First-principles data

r²SCAN with semicore states gives the 108 O atoms in amorphous In-Ga mixed oxide with a molar In-to-Ga ratio of 1:5 (no defects, quench #3) (remark: such values missed their lab check; a learned potential made the glass) a mean size of the quadrupole coupling C_Q of ¹⁷O (over all) of 5.20 MHz, a mean size of the quadrupole coupling C_Q of ¹⁷O (over the 3 bonded to 2 metals) of 5.63 MHz, a mean size of the quadrupole coupling C_Q of ¹⁷O (over the 97 bonded to 3 metals) of 5.37 MHz and a mean size of the quadrupole coupling C_Q of ¹⁷O (over the 8 bonded to 4 metals) of 3.04 MHz.